DFT results

According to r2SCAN, stannite Cu<sub>2</sub>ZnSnSe<sub>4</sub> has a bulk modulus of 64 GPa.

At the r2SCAN+D4 level, Sb<sub>3</sub>AsS<sub>6</sub> in Pmc2<sub>1</sub>, No. 26 shows a bulk modulus of 26 GPa.

According to r2SCAN, Ba<sub>2</sub>LuO<sub>4</sub> in I4/mmm, No. 139 has a bulk modulus of 97 GPa.

According to r2SCAN, half-Heusler CePtBi has a bulk modulus of 87 GPa.

At the r2SCAN level, Zr<sub>2</sub>V<sub>2</sub>FeCo in P2<sub>1</sub>/m, No. 11 shows a bulk modulus of 128 GPa.

At the r2SCAN level, NdNiP<sub>2</sub> in Pnma, No. 62 shows a bulk modulus of 105 GPa.

At the r2SCAN+rVV10 level, Ba<sub>5</sub>Zn<sub>6</sub> in Cmmm, No. 65 shows a bulk modulus of 24 GPa.

At the r2SCAN level, ErPdP in Pnma, No. 62 shows a bulk modulus of 130 GPa.

According to r2SCAN+D4, Li<sub>2</sub>Te<sub>2</sub>O<sub>5</sub> in P2<sub>1</sub>/c, No. 14 has a bulk modulus of 31 GPa.

At the r2SCAN level, CeFe2Si2 in I4/mmm shows a bulk modulus of 116 GPa.

At the r2SCAN level, BaNi<sub>5</sub>Ge<sub>3</sub> in Cmcm, No. 63 shows a bulk modulus of 122 GPa.

According to r2SCAN, Sc<sub>6</sub>Rh<sub>5</sub> in Immm, No. 71 has a bulk modulus of 125 GPa.

According to r2SCAN, Mn<sub>2</sub>Pt<sub>6</sub>B in Fm-3m, No. 225 has a bulk modulus of 217 GPa.

At the r2SCAN level, La<sub>2</sub>MgNiO<sub>6</sub> in R-3, No. 148 shows a bulk modulus of 168 GPa.

According to r2SCAN+rVV10, SrGe2 in Pnma has a bulk modulus of 39 GPa.

At the r2SCAN level, CdTi<sub>2</sub>O<sub>5</sub> in Cmcm, No. 63 shows a bulk modulus of 173 GPa.

At the r2SCAN level, NaZnP in P4/nmm shows a bulk modulus of 49 GPa.

According to r2SCAN+U, perovskite LuCrO<sub>3</sub> has a bulk modulus of 214 GPa.

According to r2SCAN, PtCuZn<sub>2</sub> in Pmmn, No. 59 has a bulk modulus of 159 GPa.

According to r2SCAN+D4, TmBi<sub>2</sub>O<sub>4</sub>I in P4/mmm, No. 123 has a bulk modulus of 78 GPa.

According to r2SCAN, Li<sub>4</sub>AlSbO<sub>6</sub> in C2, No. 5 has a bulk modulus of 114 GPa.

At the r2SCAN+rVV10 level, ordered Cd<sub>0.8</sub>Zn<sub>0.2</sub>S in R3m, No. 160 shows a bulk modulus of 65 GPa.

According to r2SCAN, HfNb<sub>2</sub>Mo in F-43m, No. 216 has a bulk modulus of 172 GPa.

According to r2SCAN+U, KNa<sub>2</sub>BaFeTi<sub>3</sub>Si<sub>4</sub>O<sub>18</sub> in P1, No. 1 has a bulk modulus of 91 GPa.

At the r2SCAN level, Nd<sub>2</sub>Ni<sub>2</sub>Al in Immm, No. 71 shows a bulk modulus of 85 GPa.

According to r2SCAN+rVV10, SrAc5Se8 in I-4 has a bulk modulus of 63 GPa.

According to r2SCAN, Sr<sub>3</sub>Al<sub>2</sub>O<sub>6</sub> in R3, No. 146 has a bulk modulus of 93 GPa.

At the r2SCAN+D4 level, TiTa<sub>2</sub>Se<sub>7</sub> in C2/m, No. 12 shows a bulk modulus of 44 GPa.

Experiment gives CuInSe2 (I-42d) a bulk modulus of 75 GPa. At the r2SCAN level, alpha-CuInSe<sub>2</sub> shows a bulk modulus of 61 GPa.

At the r2SCAN level, ZnBeTe2 in P-4m2 shows a bulk modulus of 54 GPa.

According to r2SCAN, LaY<sub>15</sub>Au<sub>16</sub> in Fm-3m, No. 225 has a bulk modulus of 93 GPa.

According to r2SCAN+rVV10, epsilon-Ti2N in P42/mnm has a bulk modulus of 220 GPa.